crystal  space group  case  functional  remark  result
Ta$_3$Ru$_4$Al  Cmmm  -  SevenNet-0 (machine-learned potential)  -  shear modulus (Hill average) 39.51 GPa; Young's modulus (Hill average) 112.3 GPa; Poisson's ratio (Hill average) 0.421; longitudinal speed of sound in a polycrystal 4.693 km/s; transverse speed of sound in a polycrystal 1.731 km/s; elastic Debye temperature 235.5 K
KAuH$_3$  I4/mmm  -  WC  doubtful: it includes the strain energy of another functional's geometry  formation energy -0.20 eV per atom
TaRh$_2$Ru  P4/mmm  same cell size and shape as TaRh$_2$Ni  DFT (PBEsol)  -  density of states within about 0.2 eV of the Fermi level 0.726 states/eV per atom; mean Fermi velocity 5.055 10⁵ m/s; Drude plasma energy (mean over directions) 6.505 eV; Drude plasma energy (in the basal plane) 6.297 eV; Drude plasma energy (along c) 6.902 eV; resistivity times mean free path, ρλ (mean over directions) 6.674 10⁻¹⁶ Ω m²
LaLuS2  P4/mmm  -  SOGGA11  -  lowest optical phonon at the zone centre (negative if imaginary) 128.8 cm⁻¹
TlHI2  C2/c  -  DFT-LDA  without LO-TO splitting  highest zone-center phonon 1043 cm⁻¹
Hg$_7$S$_3$Te$_4$  Imm2  -  MACE-MPA-0 (machine-learned potential)  -  bulk modulus 36 GPa
Zr3MoCN3  Amm2  -  PET-MAD-S 1.6 (machine-learned potential)  -  formation energy -1.37 eV per atom
LaPdZnGa2  I-4m2  -  HSE06 hybrid DFT  -  density of states within about 0.2 eV of the Fermi level 0.502 states/eV per atom
Li$_2$LaAgI$_6$  P$\bar{3}$m1  -  r2SCAN meta-GGA  -  formation energy -1.35 eV per atom
Rb$_2$NaRhI$_4$Br$_2$  C2/m  external pressure of 1 GPa  AM05  -  theoretical band gap 1.16 eV
Ti7TaC4  R3m  -  TM  -  formation energy -0.72 eV per atom
PtSeTe  P$\bar{3}$m1  uniaxial strain ε = -0.75% along [1$\bar{1}$00]  r2SCAN+D3(BJ)  -  lowest optical phonon at the zone centre (negative if imaginary) 35.93 cm⁻¹
SrMo$_2$Si$_2$C  P4/mmm  -  MACE-MPA-0 (machine-learned potential)  without LO-TO splitting  highest zone-center phonon 402 cm⁻¹
Mn2CuMoO6  R3  -  DFT (PBEsol)  -  lowest optical phonon at the zone centre (negative if imaginary) -35.51 cm⁻¹
ZrTeS4  P2/m  +1.8% shear strain between [100] and [010]  HSE06+D3  -  theoretical band gap 1.51 eV
SrO$_2$  Cmcm  uniaxial ε_[100] = -3%, ε$_⊥$ = 0  r2SCAN+D4  -  lowest optical phonon at the zone centre (negative if imaginary) 74.65 cm⁻¹; mean electronic relative permittivity 2.712; long-wavelength refractive index (mean over directions) 1.647